Computed values

| Compound | Symmetry | Functional | Atomic volume [A^3/atom] |
|---|---|---|---|
| Fe2Ni6N | Fm-3m, no. 225 | PBEsol | 10.3 |